Rb2SrPa2O7 [I4/mmm] was studied in r2SCAN shifted to the HSE06 gap, where its real part of the refractive index at 589 nm with the electric field perpendicular to c equals 1.85 and its refractive index for 589 nm light polarised parallel to the c-axis equals 1.91.
orthorhombic ZnSb2O(PO4)2 [#19] was studied in r2SCAN shifted to the HSE06 gap, where its refractive index at 589 nm for light polarized along a equals 1.80, its refractive index for 589 nm light polarised parallel to the b-axis equals 1.79 and its refractive index for 589 nm light polarised parallel to the c-axis equals 1.83.
Within r2SCAN shifted to the HSE06 gap, ZnIn2GeN4 [I-42m] is found to have a real part of the refractive index at 589 nm with the electric field perpendicular to c of 2.60 and a refractive index for 589 nm light polarised parallel to the c-axis of 2.68.
monoclinic Fe2VCl8 (iron vanadium chloride) [#12] was studied in r2SCAN+U+rVV10 shifted to the HSE06 gap, where its refractive index for 589 nm light polarised parallel to the b-axis equals 1.88, its n (λ = 589 nm, E at 36° to a) equals 2.35 and its n at 589 nm along the indicatrix axis 33° from the crystallographic c axis equals 3.31.
Li4Cr3VO8 [P2/m] was studied in r2SCAN+U shifted to the HSE06 gap, where its index of refraction at 589 nm for light polarized perpendicular to the ab-plane equals 1.95, its refractive index at 589 nm for light polarized along a equals 2.12 and its refractive index for 589 nm light polarised parallel to the b-axis equals 2.14.
Within r2SCAN+U shifted to the HSE06 gap, orthorhombic CeZr2F11 (cerium zirconium fluoride) [#72] is found to have a refractive index at 589 nm for light polarized along a of 1.49, a refractive index for 589 nm light polarised parallel to the b-axis of 1.50 and a refractive index for 589 nm light polarised parallel to the c-axis of 1.49.
monoclinic ZrV2O6 (zirconium vanadium oxide) [#8] was studied in r2SCAN+U shifted to the HSE06 gap, where its refractive index at 589 nm for light polarized at 18° to b equals 2.27, its n at 589 nm along the indicatrix axis 34° from the crystallographic c axis equals 2.28 and its refractive index at 589 nm for light polarized along a equals 2.45.
Within r2SCAN shifted to the HSE06 gap + SOC, rhombohedral Y3BiO6 (yttrium bismuth oxide) [#148] is found to have a real part of the refractive index at 589 nm with the electric field perpendicular to c of 2.17 and a refractive index for 589 nm light polarised parallel to the c-axis of 2.16.
PmCu3S3 [R-3] was studied in r2SCAN shifted to the HSE06 gap, where its real part of the refractive index at 589 nm with the electric field perpendicular to c equals 3.19 and its refractive index for 589 nm light polarised parallel to the c-axis equals 3.56.
Within r2SCAN shifted to the HSE06 gap, orthorhombic Ba2NbN3 (barium niobium nitride) [#64] is found to have a refractive index at 589 nm for light polarized along a of 2.51, a refractive index for 589 nm light polarised parallel to the b-axis of 2.62 and a refractive index for 589 nm light polarised parallel to the c-axis of 2.65.
Within r2SCAN+U+rVV10 shifted to the HSE06 gap, AgMnBr5 [P1] is found to have a refractive index at 589 nm for light polarized at 33° to b of 1.45, a n at 589 nm along the indicatrix axis 15° from the crystallographic c axis of 1.63 and a n (λ = 589 nm, E at 46° to a) of 2.42.
Within r2SCAN+U shifted to the HSE06 gap, Ag3UCl2F6 [C2/m] is found to have a n at 589 nm along the indicatrix axis 34° from the crystallographic c axis of 1.70, a refractive index for 589 nm light polarised parallel to the b-axis of 1.80 and a n (λ = 589 nm, E at 37° to a) of 1.81.